[PBEsol] CaMgIn4O8 in Pm (remark: doubtful: the cell and its end members may not have kept one structure): ΔH_mix relative to CaIn2O4 (P21/m) and MgIn2O4 (P21/m) = 40.57 meV atom⁻¹